According to rev-vdW-DF2, an ordered monolayer of the thiol C18H38S (R-SH → RS* + ½ H2, R = octadecyl) on bare (111)-oriented nickel surface (3.85 molecules per square nanometre, with 1 in the computational cell) (remark: this kind of calculation missed its lab check) has a molecular layer thickness, taken as the vertical distance from the uncoated surface's top atom to the layer's top atom, H not counted of 17.2 Å.

According to rev-vdW-DF2, an ordered monolayer of the phosphonic acid C10H6F17O3P (R-PO(OH)2 → RPO3H* + ½ H2, R = 1H,1H,2H,2H-perfluorodecyl) on bare θ-TaN(0001), ending in Ta (3.36 molecules per nm², 1 per cell) (remark: this kind of calculation missed its lab check; a packing that reacted further is lower, so the layer may not last) has a molecular layer thickness, taken as the vertical distance from the uncoated surface's top atom to the layer's top atom, H not counted of 15.6 Å.

At the rev-vdW-DF2 level, an ordered monolayer of the carboxylic acid C7H5F9O2 (R-COOH → RCOO* + ½ H2, R = 1H,1H,2H,2H-perfluorohexyl) on bare (0001)-oriented ruthenium surface (2.27 molecules per square nanometre, with 1 in the computational cell) (remark: this kind of calculation missed its lab check) shows a molecular layer thickness, taken as the vertical distance from the uncoated surface's top atom to the layer's top atom, H not counted of 8.5 Å.

At the rev-vdW-DF2 level, an ordered monolayer of the phosphonic acid C11H25O3P (R-PO(OH)2 → RPO3H* + ½ H2, R = undecyl) on bare (111)-oriented iridium surface (3.93 molecules per square nanometre, with 1 in the computational cell) (remark: this kind of calculation missed its lab check) shows a molecular layer thickness, taken as the vertical distance from the uncoated surface's top atom to the layer's top atom, H not counted of 13.1 Å.

According to rev-vdW-DF2, an ordered monolayer of the alcohol C18H38O (R-OH → RO* + H*, R = octadecyl, H* on a surface anion) on pristine MgO(100) (3.25 molecules per square nanometre, with 2 in the computational cell) (remark: this kind of calculation missed its lab check; protons moved, so the layer isn't quite the equation's product) has a molecular layer thickness, taken as the vertical distance from the uncoated surface's top atom to the layer's top atom, H not counted of 15.1 Å.

According to rev-vdW-DF2, an ordered monolayer of the amine C4H11N (R-NH2 → RNH2*, R = butyl) on pristine RuAl(110) (5.32 molecules per square nanometre, with 2 in the computational cell) (remark: this kind of calculation missed its lab check; r2SCAN+rVV10's magnetism here may be an artefact) has a molecular layer thickness, taken as the vertical distance from the uncoated surface's top atom to the layer's top atom, H not counted of 7.2 Å.

According to rev-vdW-DF2, an ordered monolayer of the sulfonic acid C4H10O3S (R-SO3H → RSO3* + H*, R = butyl, H* on a surface anion) on bare rutile TiO2(110) (3.49 molecules per square nanometre, with 2 in the computational cell) (remark: this kind of calculation missed its lab check; sensitive to the slab's thickness) has a molecular layer thickness, taken as the vertical distance from the uncoated surface's top atom to the layer's top atom, H not counted of 5.2 Å.

According to rev-vdW-DF2, an ordered monolayer of the silanetriol C10H7F17O3Si (O-H* + R-Si(OH)3 → O-Si(OH)2R* + H2O, R = 1H,1H,2H,2H-perfluorodecyl) on OH-saturated 4H-SiC(0001), each outermost Si carrying one OH (2.44 molecules per square nanometre, with 1 in the computational cell) (remark: this kind of calculation missed its lab check; on the hexagonally stacked one of this polytype's two terraces; the silanes aren't cross-linked) has a molecular layer thickness, taken as the vertical distance from the uncoated surface's top atom to the layer's top atom, H not counted of 10.6 Å.

According to rev-vdW-DF2, an ordered monolayer of the alkyne C12H5F17 (R-C≡CH → RCC* + ½ H2, R = 1H,1H,2H,2H-perfluorodecyl) on bare (0001)-oriented cobalt surface (3.17 molecules per square nanometre, with 1 in the computational cell) (remark: this kind of calculation missed its lab check) has a molecular layer thickness, taken as the vertical distance from the uncoated surface's top atom to the layer's top atom, H not counted of 12.0 Å.

At the rev-vdW-DF2 level, an ordered monolayer of the carboxylic acid C13H26O2 (R-COOH → RCOO* + ½ H2, R = dodecyl) on pristine TiC(100) (4.29 molecules per square nanometre, with 2 in the computational cell) (remark: this kind of calculation missed its lab check) shows a molecular layer thickness, taken as the vertical distance from the uncoated surface's top atom to the layer's top atom, H not counted of 14.6 Å.

According to rev-vdW-DF2, an ordered monolayer of the alcohol C18H38O (R-OH → RO* + ½ H2, R = octadecyl) on bare (111)-oriented aluminum surface (3.63 molecules per square nanometre, with 1 in the computational cell) (remark: this kind of calculation missed its lab check) has a molecular layer thickness, taken as the vertical distance from the uncoated surface's top atom to the layer's top atom, H not counted of 17.1 Å.

At the rev-vdW-DF2 level, an ordered monolayer of the alkene C10H20 (C-H* + R-CH=CH2 → C-CH2CH2R*, R = octyl) on H-passivated diamond(111) surface, with every outermost C atom capped by one H (3.65 molecules per square nanometre, with 1 in the computational cell) (remark: this kind of calculation missed its lab check) shows a molecular layer thickness, taken as the vertical distance from the uncoated surface's top atom to the layer's top atom, H not counted of 9.4 Å.

According to rev-vdW-DF2, an ordered monolayer of the phosphonic acid C6H7O3P (R-PO(OH)2 → RPO3H* + H*, R = phenyl, H* on a surface anion) on pristine (10-10) surface of wurtzite ZnO (2.98 molecules per square nanometre, with 1 in the computational cell) (remark: this kind of calculation missed its lab check) has a molecular layer thickness, taken as the vertical distance from the uncoated surface's top atom to the layer's top atom, H not counted of 6.8 Å.

At the rev-vdW-DF2 level, an ordered monolayer of the carboxylic acid C8H8O2 (R-COOH → RCOO* + H*, R = benzyl, H* on a surface anion) on bare monoclinic HfO2(001) (2.53 molecules per nm², 2 per cell) (remark: this kind of calculation missed its lab check; includes a rearrangement of the surface) shows a molecular layer thickness, taken as the vertical distance from the uncoated surface's top atom to the layer's top atom, H not counted of 5.2 Å.

At the rev-vdW-DF2 level, an ordered monolayer of the amine C6H7N (R-NH2 → RNH2*, R = phenyl) on bare CoSi2(111), ending in a Si-Co-Si trilayer (4.1 molecules per nm², 2 per cell) (remark: this kind of calculation missed its lab check; not every molecule is bonded to the surface) shows a molecular layer thickness, taken as the vertical distance from the uncoated surface's top atom to the layer's top atom, H not counted of 5.8 Å.

At the rev-vdW-DF2 level, an ordered monolayer of the alkyne C12H5F17 (R-C≡CH → RCC* + ½ H2, R = 1H,1H,2H,2H-perfluorodecyl) on bare (111)-oriented rhodium surface (2.68 molecules per square nanometre, with 1 in the computational cell) (remark: this kind of calculation missed its lab check) shows a molecular layer thickness, taken as the vertical distance from the uncoated surface's top atom to the layer's top atom, H not counted of 11.7 Å.

According to rev-vdW-DF2, an ordered monolayer of C6H6O (R-OH → RO* + ½ H2, R = phenyl) on pristine TiN(100) (3.2 molecules per square nanometre, with 2 in the computational cell) (remark: this kind of calculation missed its lab check; a ring has leant over, and binds through its carbons) has a molecular layer thickness, taken as the vertical distance from the uncoated surface's top atom to the layer's top atom, H not counted of 3.8 Å.

At the rev-vdW-DF2 level, an ordered monolayer of the phosphonic acid C6H7O3P (R-PO(OH)2 → RPO3H* + H*, R = phenyl, H* on a surface anion) on bare tetragonal SrTiO3(001), TiO2-ended (2.2 molecules per square nanometre, with 2 in the computational cell) (remark: this kind of calculation missed its lab check) shows a molecular layer thickness, taken as the vertical distance from the uncoated surface's top atom to the layer's top atom, H not counted of 6.9 Å.

At the rev-vdW-DF2 level, an ordered monolayer of the phosphonic acid C11H25O4P (R-PO(OH)2 → RPO3H* + ½ H2, R = 11-hydroxyundecyl) on pristine NiAl(110) (4.33 molecules per square nanometre, with 1 in the computational cell) (remark: this kind of calculation missed its lab check) shows a molecular layer thickness, taken as the vertical distance from the uncoated surface's top atom to the layer's top atom, H not counted of 15.2 Å.

At the rev-vdW-DF2 level, an ordered monolayer of the alcohol C12H26O (R-OH → RO* + ½ H2, R = dodecyl) on bare (111)-oriented silver surface (3.97 molecules per square nanometre, with 2 in the computational cell) (remark: this kind of calculation missed its lab check) shows a molecular layer thickness, taken as the vertical distance from the uncoated surface's top atom to the layer's top atom, H not counted of 12.5 Å.

According to rev-vdW-DF2, an ordered monolayer of the thiol C4H10S (R-SH → RS* + H*, R = butyl, H* on a surface anion) on bare AlN(10-10) (2.59 molecules per nm², 2 per cell) (remark: this kind of calculation missed its lab check) has a molecular layer thickness, taken as the vertical distance from the uncoated surface's top atom to the layer's top atom, H not counted of 5.3 Å.

At the rev-vdW-DF2 level, an ordered monolayer of the alkene C12H7F17 (Ge-H* + R-CH=CH2 → Ge-CH2CH2R*, R = 1H,1H,2H,2H-perfluorodecyl) on H-capped Ge(111) (every first-layer Ge bearing a single H) (3.61 molecules per square nanometre, with 2 in the computational cell) (remark: this kind of calculation missed its lab check) shows a molecular layer thickness, taken as the vertical distance from the uncoated surface's top atom to the layer's top atom, H not counted of 14.8 Å.

At the rev-vdW-DF2 level, an ordered monolayer of the amine C12H27N (R-NH2 → RNH2*, R = dodecyl) on bare (111)-oriented gold surface (5.49 molecules per square nanometre, with 2 in the computational cell) (remark: this kind of calculation missed its lab check; without the herringbone reconstruction; not every molecule is bonded to the surface) shows a molecular layer thickness, taken as the vertical distance from the uncoated surface's top atom to the layer's top atom, H not counted of 16.9 Å.